Crystal & System & Method & d$_{min}$(Hf_ads-Rh_surf) [Å] & d$_{min}$(N_ads-Rh_surf) [Å] & Largest Δd(Hf-N) on adsorption [Å] & Largest Δd(C-N) on adsorption [Å] & Largest Δd(C-H) on adsorption [Å] \\
\hline
TDMAH adsorbed on clean Rh(111) & adsorbed without dissociation, 1.01/nm² & r²SCAN+rVV10 & 2.76 & 2.17 & 0.108 & 0.021 & 0.012 \\